Computed values

anatase-type TiO₂ containing 1 oxygen vacancy and 2 Ti-site Nd for every 8 formula units, stress-free P1 structure, lowest-energy arrangement identified by r²SCAN+rVV10 (remark: not checked against measurements; the anatase cell is probably only metastable; the anatase cell is partly reconstructed; 4f levels left out) => fractional contribution of oxygen to the valence band edge 0.94, fractional contribution of titanium to the valence band edge 0.06, normalized projection of the CBM onto Ti atoms 0.96
rutile TiO2 with 1 Mg for Ti and 1 O vacancy in 8 formula units, lowest arrangement found, (101) film clamped to the lattice of RuO2, space group P1 by r²SCAN+rVV10 (remark: not checked against measurements; for one orientation of the dopants) => fractional contribution of oxygen to the valence band edge 0.98, normalized projection of the CBM onto Ti atoms 0.93, normalized projection of the CBM onto O atoms 0.06
rutile TiO2 with 2 Al for Ti and 1 O vacancy in 16 formula units, lowest arrangement found, (001) film at 0% biaxial strain, space group Fmm2 by r²SCAN+rVV10 (remark: not checked against measurements) => fractional contribution of oxygen to the valence band edge 0.98, normalized projection of the CBM onto Ti atoms 0.95, normalized projection of the CBM onto O atoms 0.05
Sc-doped rutile TiO₂ with 2 Sc replacing Ti and 2 interstitial Li per 8 formula units, stress-free C2 structure, lowest-energy arrangement identified by r²SCAN+rVV10 (remark: not checked against measurements) => fractional contribution of oxygen to the valence band edge 0.98, normalized projection of the CBM onto Ti atoms 0.91, normalized projection of the CBM onto O atoms 0.06
perovskite BaTiO3, (001) film at +1% biaxial strain, space group Amm2 by r²SCAN+rVV10 (remark: not checked against measurements) => fractional contribution of oxygen to the valence band edge 0.99, normalized projection of the CBM onto Ti atoms 0.92, normalized projection of the CBM onto O atoms 0.07
rutile TiO₂ supercell (16 formula units) containing 1 oxygen vacancy and 2 Al substituting for Ti, lowest arrangement found, (101) film strained 50% of the way to the lattice of MoO2, space group P1 by r²SCAN+rVV10 (remark: not checked against measurements; the rutile cell can't hold a distortion that may lower it; for one orientation of the dopants) => fractional contribution of oxygen to the valence band edge 0.97, normalized projection of the CBM onto Ti atoms 0.94, normalized projection of the CBM onto O atoms 0.06
anatase TiO2 with 1 Sr for Ti and 1 O vacancy in 16 formula units, lowest arrangement found, stress-free, space group Pm by r²SCAN+rVV10 (remark: not checked against measurements) => fractional contribution of oxygen to the valence band edge 0.91, fractional contribution of titanium to the valence band edge 0.07, normalized projection of the CBM onto Ti atoms 0.97
rutile TiO2 with 1 Ge for Ti in 8 formula units, (110) film clamped to the lattice of SnO2, space group P1 by r²SCAN+rVV10 (remark: not checked against measurements; for one orientation of the dopants) => fractional contribution of oxygen to the valence band edge 0.99, normalized projection of the CBM onto Ti atoms 0.86, normalized projection of the CBM onto O atoms 0.08, normalized projection of the CBM onto Ge atoms 0.05